Simulation summary

Compound & Space group & System & Method & Remark & Result \\
\hline
SrAl$_{2}$Si$_{2}$ & P$\bar{3}$m1, trigonal & Ga substituting for Si, 1 in 12 & DFT (PBEsol) & doubtful & mean distance from the doped site to its 4 nearest neighbours 2.569 Å \\
CaZnO$_{2}$ & P$\bar{4}$m2, tetragonal & Ga substituting for Zn, 1 in 8 & DFT (PBEsol) & - & mean distance from the doped site to its 4 nearest neighbours 1.906 Å; change in volume per atom 10.41 % \\
GeSi$_{7}$C$_{8}$ & P3m1, trigonal & Ga substituting for Si (site 6 of 7), 4.76% Ga & DFT (PBE) & doubtful & mean distance from the doped site to its 4 nearest neighbours 2.038 Å \\
SrGaAl2As & P3m1 & Cd substituting for Ga, 1 in 6 & r2SCAN meta-GGA & doubtful: two programs disagree under PBEsol & mean distance from the doped site to its 4 nearest neighbours 2.607 Å \\
InAlBN$_{3}$ & Cm, monoclinic & Si substituting for N (site 1 of 6), 5.56% Si & DFT (PBEsol) & - & mean distance from the doped site to its 4 nearest neighbours 2.496 Å; change in volume per atom 7.920 % \\
3C-SiC & F-43m & Ga substituting for Si, 1 in 16 & DFT (PBE) & doubtful & mean distance from the doped site to its 4 nearest neighbours 2.037 Å \\
TiGeC$_{2}$ & P6$_{3}$mc, hexagonal & Ga substituting for Ge, 1 in 8 & DFT-LDA & doubtful & mean distance from the doped site to its 4 nearest neighbours 2.051 Å \\
cuprite-type Ag$_{2}$O & - & H substituting for O, 1 in 8 & DFT-LDA & - & mean distance from the doped site to its 4 nearest neighbours 1.865 Å; change in volume per atom -6.662 % \\